Crystal  Symmetry  System  Functional  Remark  Result
bare β-Ga2O3(010)  -  ordered monolayer of the phosphonic acid C8H19O3P (R-PO(OH)2 → RPO3H* + H*, R = octyl, H* on a surface anion), 1.46 molecules per nm², 1 per cell  rev-vdW-DF2  this kind of calculation missed its lab check; such changes were mostly too negative; protons moved, so the layer isn't quite the equation's product  ΔWF upon coating (vacuum-level offset, band bending not included) -0.68 eV
gas-phase dissociative ionization e⁻ + MoCp(NH2)2 → Mo(NH2)2 + Cp⁺ + 2 e⁻  -  -  CCSD(T)//ωB97X-D3(BJ)  not checked against measurements; a ground state's spin is unsure  Eth (thermochemical, 0 K) 11.89 eV
the gas-phase ligand exchange PtH2(CH3)Cp + AlH3 → PtH3Cp + AlH2(CH3)  -  -  PBE0-D3(BJ)//ωB97X-D3(BJ)  not checked against measurements  enthalpy change from reactants to products at 298 K -71.8 kJ mol⁻¹
monoclinic arsenic triselenide  C2/m, monoclinic  niobium incorporated on the arsenic sublattice, Wyckoff letter i, multiplicity 4, bonded to 6 Se, mean bond length 2.68 Å  r²SCAN+rVV10  this charge state isn't settled  nearest-neighbour Nb–Se distance, charge state 0 2.43 Å; displacement of Nb from the lattice site in charge state 0 0.20 Å
trigonal Al3Pd2  P-3m1, trigonal  free-standing 0.21 nm thick (11-20) film, 1 monolayer  PBEsol on rescaled r²SCAN geometries  this method missed its lab check on elements' work functions  work function Φ 4.50 eV
clean aluminum (111) surface  -  ordered monolayer of the alcohol C4H10O (R-OH → RO* + ½ H2, R = butyl), coverage 4.84 molecules nm⁻², 1 per surface cell  r²SCAN+rVV10 on rev-vdW-DF2 geometries  this kind of calculation missed its lab check; such changes were mostly too negative; a thicker slab binds a little more weakly  WF shift vs. uncoated substrate -1.73 eV
amorphous Ga-Zn-O with Ga:Zn = 2:1  -  Ga atom (with a share of the trapped electrons; neighbours O at 1.83, 1.97 and 2.00 Å; nearest metal Ga at 2.46 Å; 2.41 Å from the defect) at interstitial H (charge -1; as a hydroxyl; nearest metals Zn at 2.4 Å, Ga at 2.4 Å, Ga at 2.4 Å, Zn at 2.5 Å and Ga at 2.6 Å)  r2SCAN  not checked against measurements; a learned potential made the glass; metals trap two of the electrons; includes a lasting rearrangement of the glass; without the cell's charged background, about 0.2 eV higher per unit of positive charge; with the core hole its sign may differ  initial-state chemical shift of the Ga 1s binding energy from its mean in the defect-free film 0.03 eV; initial-state ΔBE(Ga 1s) vs. the same atom without the defect 0.54 eV
H3O⁺-assisted cleavage of the W–O bond by HF in water for the WO2(OH)-OWO2OH cluster model of WO3  -  3 more waters included explicitly, 1 mol dm⁻³ etchant with its components already associated, metal first takes up the new ligand  ωB97M-V/SMD//B3LYP-D4  this method missed its lab check; no saddle was found, so a constrained structure stands in for it; includes the metal's uptake of water; the metal may hold too few waters; forms with a further bridge, which can be much lower, were left out  TS2 electronic energy (W-O bond breaks, vs. free reactants) -100.6 kJ mol⁻¹
an O vacancy holding one H in amorphous Sn-Zn oxide (Sn:Zn = 2:1)  -  -  HSE06  a learned potential made the glass; not checked against measurements  standard deviation of the minimum single-jump activation energy across sites (H hopping among metals, charge +1) 0.40 eV
near-interface P–H complex (P on the Si site) in Si4O5N2/Si(001)  -  Si side of interface 1, d = 1.0 Å  HSE06  one site in one model; one charge is only metastable; this method missed its lab check  energy of the +1/0 charge transition level above the valence-band maximum of silicon -0.15 eV
SiC  P63mc  B on Si's site at the C core of the basal 90° Shockley partial, 4H polytype, Burgers vector 1/3⟨1-100⟩, line along ⟨11-20⟩, glide plane (0001), core structure: glide set, with the single-period reconstruction, one defect per 12.3 Å of line  r2SCAN  -  d_min(B–X) in bulk, X = any neighboring atom, charge state -1 1.76 Å; Löwdin charge of B in the bulk, charge state -1 0.10 e
silicon-I  -  complex of a substitutional tin dopant and interstitial nickel, charge +1, spin 1/2, about Cs symmetry, nucleus: Si with 3 Si at 2.34 to 2.36 Å, 1 Ni at 2.38 Å and 1 Sn at 2.66 Å, 2.38 Å from the atom with the most spin, mean of 2 alike  r²SCAN on HSE06 geometries  sensitive to the k-mesh; the isotropic part lacks core polarization  ²⁹Si isotropic hf coupling (Axx + Ayy + Azz)/3 0.31 MHz; ²⁹Si anisotropic HFCC A_aniso (A∥ = A_iso + 2A_aniso) -4.01 MHz